{"formula": "Ru", "sg": "No. 194", "case": "substitutional Zn on the Ru site at a prismatic ⟨a⟩ edge dislocation, b = 1/3⟨11-20⟩, ξ ∥ [0001], gliding on (1-100), periodic images of the defect 8.5 Å apart along the line", "xc": "PBEsol", "Zn nearest-neighbour distance in bulk [Å]": 2.65, "Löwdin charge of Zn in the bulk [e]": 1.04}
{"formula": "an extra Zn atom in organosilicate glass (SiCOH) with one methyl group to three Si", "case": "charge +2, mean over cells' lowest sites", "xc": "r2SCAN", "remark": "this method missed its lab check; the glass is a bond-switching model", "nearest-neighbour distance from Zn [Å]": 2.04}
{"formula": "Co", "sg": "No. 194", "case": "Zn_Co at a basal <a>-type edge dislocation, Burgers vector b = 1/3⟨11-20⟩, dislocation line ∥ ⟨1-100⟩, glide plane (0001), defect spacing along the line 8.7 Å", "xc": "RPBE", "Zn nearest-neighbour distance in bulk [Å]": 2.54, "Löwdin charge of Zn in the bulk [e]": 0.89, "Hirshfeld magnetic moment of Zn in the bulk [Bohr magnetons]": 0.08}
{"formula": "Si", "sg": "No. 227", "case": "Zn interstitial at the 30° Shockley partial dislocation, Burgers vector 1/6⟨112⟩, line along ⟨110⟩, glide plane (111), core structure: glide set, with its core atoms paired along the line, one defect per 15.4 Å of line", "xc": "r2SCAN", "Zn nearest-neighbour distance at the dislocation core (q = 0) [Å]": 2.59, "Löwdin charge on Zn at the dislocation core in charge state 0 [e]": 0.81, "distance from the dislocation core center to the most stable site, q = 0 [Å]": 0.5, "excess Voronoi cell volume in the defect-free core at its preferred segregation site (charge state 0) [%]": 5.3}
{"formula": "AlAs", "sg": "No. 216", "case": "substitutional Zn on the Al sublattice at an anti-phase boundary on (110), with an in-plane translation away from the ideal structure, q = -1", "xc": "r2SCAN", "nearest-neighbor distance of Zn on the site nearest the fault plane [Å]": 2.405, "nearest-neighbor distance of Zn far from the fault [Å]": 2.45}
{"formula": "GaAs", "sg": "No. 216", "case": "substitutional Zn on the Ga site at the Ga-core 30° Shockley partial, Burgers vector 1/6⟨112⟩, line along ⟨110⟩, glide plane (111), core structure: glide set, with its core atoms paired along the line, one defect per 16.0 Å of line", "xc": "r2SCAN", "Zn nearest-neighbour distance at the dislocation core (q = +1) [Å]": 2.36, "Löwdin charge on Zn at the dislocation core in charge state +1 [e]": 1.20, "distance from the dislocation core center to the most stable site, q = +1 [Å]": 0.7, "excess Voronoi cell volume in the defect-free core at its preferred segregation site (charge state +1) [%]": -1.0}
{"formula": "extra Zn atom in organosilicate low-k glass (SiCOH) with one methyl group bonded to each Si", "case": "charge state q = 0, lowest-energy site per supercell, averaged over supercells", "xc": "r2SCAN", "remark": "this method missed its lab check; the glass is a bond-switching model", "nearest-neighbour distance from Zn [Å]": 2.42}
{"formula": "added Zn atom in a-SiCN:H (H content 39 at.%)", "case": "charge state q = +2, lowest-energy site per supercell, averaged over supercells", "xc": "r2SCAN", "remark": "this method missed its lab check; the glass is a bond-switching model", "nearest-neighbour distance from Zn [Å]": 1.80}
{"formula": "additional zinc atom in the amorphous Al2SiO5 matrix", "case": "charge state q = +2, lowest-energy site per supercell, averaged over supercells", "xc": "r2SCAN", "remark": "this method missed its lab check; a learned potential made the glass", "nearest-neighbour distance from Zn [Å]": 1.93}